Calculations on trigonal Al3Cu2Co in P3m1, No. 156 with vdW-DF-cx (remark: doubtful: it includes the strain energy of another functional's geometry) yield a formation energy of -0.10 eV/atom.
Calculations on monoclinic In4AgCu3Te8 in Cm, No. 8 with DFT-PBEsol yield a formation energy of -0.18 eV/atom.
Calculations on rhombohedral Mo5Ti2 in R-3m, No. 166 with rMS-RPBEl (remark: doubtful: it includes the strain energy of another functional's geometry) yield a formation energy of -0.13 eV/atom.
With DFT-HSE06, we obtain for monoclinic PdNi2Si4 in Cm, No. 8 (remark: doubtful: it includes the strain energy of another functional's geometry) a formation energy of -0.36 eV/atom.
With r²SCAN-L, we obtain for In2Ga3Al3As8 in R3m (remark: doubtful: it includes the strain energy of another functional's geometry) a formation energy of -0.45 eV/atom.
With SevenNet-0 (machine-learned potential), we obtain for 9R-barium ruthenate in R-3m, No. 166 a formation energy of -1.82 eV/atom.
With SevenNet-l3i5 (machine-learned potential), we obtain for monoclinic Ni4Co3Fe2 in C2/m, No. 12 (remark: doubtful: it relaxed to a cell whose proportions differ from the given one's by over 8%) a formation energy of -0.06 eV/atom.
With PET-MAD-S 1.6 (machine-learned potential), we obtain for trigonal K2Fr4I3Cl3 in P-3m1, No. 164 a formation energy of -1.96 eV/atom.